Calculated properties

crystal  system  method  remark  result
exchange reaction GeH2Cl2(g) + SiH4(g) → GeH3Cl(g) + SiH3Cl(g)  -  ωB97X-D3(BJ)  -  activation entropy at 298 K and 1 bar relative to the separated reactants on the singlet surface -131.6 J/(mol K); ΔZPVE from the separated reactants to the singlet TS 6.4 kJ mol⁻¹
reaction CH3NCH2* → CH3NCH* + H* on Al-terminated D023-ZrAl3(110)  -  RPBE//rev-vdW-DF2  not checked against measurements  reaction energy at infinite separation of the adsorbed species -0.42 eV
a-InGaZnO (In:Ga:Zn = 2:1:2)  O atom (neighbours Zn at 1.91 Å (which has 4 O), Zn at 1.91 Å (4 O), In at 2.07 Å (6 O)), defect-free, quenched sample 7, 1 eV broadening, energy scale calibrated to ZnO's measured peak  r2SCAN with a full core hole  such values missed their lab check; a learned potential made the glass  O K-edge XANES onset energy at σ = 0.25 Mb 531.42 eV; absorption-weighted mean photon energy ⟨E⟩ at the O K edge from 528 to 548 eV 538.29 eV; oxygen K-edge absorption peak energy (1st of 2 peaks) 534.4 eV; energy of the 2nd of 2 peaks in the O K-edge XANES 546.5 eV
amorphous In-Ga oxide (In:Ga = 2:1)  In atom (bonded to 6 O; 3.55 Å from the defect) at an O vacancy holding two H (charge 0; as two H on metals; the missing O was bonded to 2 In and 2 Ga; nearest metals Ga at 2.0 Å, Ga at 2.0 Å, In at 2.6 Å, In at 2.6 Å and Ga at 3.5 Å)  HSE06 on r2SCAN geometries  such values missed their lab check, which had only other elements; a learned potential made the glass  quadrupole coupling constant C_Q of ¹¹⁵In 390 MHz